Formula; Case; Theory; Remark; Result
clean Mo(110); N atom (bonded to 2 C and Zr) of intact adsorbed Zr(NMe2)4, adsorbed at an areal density of 0.89/nm²; RPBE ΔSCF on r2SCAN+rVV10 geometries; "not checked against measurements; the hole is probably overscreened in this small cell; a charge-transfer final state, so the main line may lie higher"; N 1s core-level shift (CLS) referenced to N bonded to 2 C and Zr in a free Zr(NMe2)4 molecule, with the adsorbate-free substrate's work function added -0.16 eV
isolated neutral B–Hf diatomic system; lowest state identified, atoms colliding head-on, vs. initial relative kinetic energy; scalar-relativistic r2SCAN; "not checked against measurements; lacks spin-orbit coupling, which matters here"; "r_min at 1 eV 1.524 Å; r_min at 3 eV 1.433 Å; r_min at 10 eV 1.255 Å; r_min at 30 eV 1.047 Å; r_min at 100 eV 0.816 Å; r_min at 300 eV 0.608 Å"
reaction 11 Al(C2H5)3(g) + [RuCl4]2(g) → Ru2Al3(s) + 8 Al(C2H5)2Cl(g) + 17/2 C2H4(g) + 17/2 C2H6(g); -; RPBE//rev-vdW-DF2; this method missed its lab check, putting depositions too far uphill; "electronic energy of reaction -16.39 eV; reaction Gibbs energy at 200 °C with all gaseous species at partial pressures of 1 bar -24.67 eV; reaction Gibbs energy at 300 °C with all gaseous species at partial pressures of 1 bar -26.31 eV; reaction Gibbs energy at 400 °C with all gaseous species at partial pressures of 1 bar -27.89 eV"
MoOI4/Mo3Si(110) (Si-terminated); -; optB88-vdW//rev-vdW-DF2; the same calculation in rev-vdW-DF2 missed its lab check; "chemisorption or physisorption energy (negative if bound) -4.24 eV; formation energy taking Mo(s), HI(g), H2O(g) and H2(g) as the reference states -5.58 eV"